PBEsol predicts that Pb2ZrTiO6 (P4mm, No. 99) ((100) biaxial strain, ε = -3%) has a volume of 13 Å³/atom.

PBE gives Pb2HfZrO6 (P4/mmm, No. 123) (pressurized to 8 GPa) a calculated smallest direct gap of 2.436 eV.

PBEsol+D3(BJ) predicts that a 2D form of GaTe (uniaxial strain of +1% in the sheet plane, transverse to the shortest primitive vector) has an electron affinity of 3.6 eV.

r2SCAN predicts that a sheet of Bi3SbSe6 (remark: doubtful) has an electron affinity of 4.9 eV.

MACE-MPA-0 (machine-learned potential) gives NbW (Cmme, No. 67) a volume of 17 Å³/atom.

PET-OMAD-S (machine-learned potential) gives anatase TiO2 (I4_1/amd, No. 141) (uniaxially strained by -1% along [001]) a lowest optical phonon at the zone centre (negative if imaginary) of 122.0 cm⁻¹.

r2SCAN+rVV10 gives KCu4Se3 (P4/mmm) a density of states within about 0.2 eV of the Fermi level of 0.383 states/eV per atom.

PBEsol predicts that ZrVN2 (P4/mmm, No. 123) has a density of states within about 0.2 eV of the Fermi level of 0.734 states/eV per atom, a mean Fermi velocity of 4.219 10⁵ m/s, a spin polarisation near the Fermi level of 33.76 % and a largest spin moment on one atom of 0.723 μB.

PBE predicts that PdNi (P4/nmm, No. 129) has a magnetic moment of 0.5 μB/atom.

PET-OMAD-S (machine-learned potential) gives InAuS3 (Cc, No. 9) ((001) plane strained biaxially by +1.5%, remaining dimensions unchanged) an energy relative to the unstrained cell of 1.626 meV/atom and a mean in-plane stress, positive in tension of 0.732 GPa.

PET-OMat-S+D3(BJ) (machine-learned potential) gives Mg4Te3Se (P-43m) a formation energy of -0.9 eV/atom.

PET-MAD-S 1.6 (machine-learned potential) gives PbZn5SeTe5 (P3m1, No. 156) a lowest optical phonon at the zone centre (negative if imaginary) of -27.12 cm⁻¹.